Calculated properties

Within r²SCAN on r²SCAN+rVV10 geometries, the adsorbed product of the step O-Si(nPr)Cl2* + H → O-SiCl2* + C3H8 (earlier: Si(nPr)Cl3 binds at O-H and loses Cl as HCl) on hydroxylated α-cristobalite SiO2(101) (single silanols, 4.9 OH/nm²) (coverage 0.61 per nm²) (remark: the product may have lower forms) is found to have a change in vacuum level on adsorption (after minus before) of 0.01 eV.
Intact adsorbed SiH2I2 on clean (0001)-oriented α-Al2O3 surface (coverage 0.73 per nm²) was studied in r²SCAN on r²SCAN+rVV10 geometries (remark: at best metastable, as a reacted form is lower), where its change in vacuum level on adsorption (after minus before) equals 0.16 eV.